DFT results

Q: What does DFT (LDA) give for Pd2Pt8Ag (space group C2/m)?
A: The density of states within about 0.4 eV of the Fermi level is 1.387 states/eV per atom.

Task: estimate the DFT-PBEsol result for a ZrTaCoSi₂(100) slab (space group I4̄m2, tetragonal) (5.7 Å film).
Answer: mean distance to the nearest neighbour 2.464 Å, distance between the film's outermost nuclei 4.442 Å and shortest distance between two atoms 2.297 Å